HSE06 predicts that an O vacancy close to the o-HfO2(100)/a-SiO2 heterointerface (3.0 Å into orthorhombic HfO2 from interface 2, site bonded to 4 Hf) (remark: one site in one model; a metastable level; the defect moves or rebonds away from this site; a nearby site is lower; a lower state of another sort isn't counted; this method missed its lab check; includes rebonding) has a vertical level above valence band of orthorhombic HfO2 (charge +2 to +1) of 5.63 eV, a vertical level above valence band of orthorhombic HfO2 (charge +1 to +2) of 2.55 eV and a mass-weighted displacement ΔQ between the charge states (+2/+1) of 11.8 amu^½ Å.